At the HSE06 level, interstitial O in a stack of a-SiO₂ between Ru(0001) electrodes, O-enriched by 1.1 per nm² (separation of 1.2 Å from the electrode's top atomic plane facing interface 1, areal concentration 10.5×10¹³ cm⁻²) (remark: one site in one model; only metastable here; run without spin) shows a Bader electron transfer from the defect to the electrode of -0.87, a distance from the O atom to its nearest bonded neighbour, Ru of 2.01 Å and a Bader effective charge of the O atom (negative = electrons gained) of -0.89 e.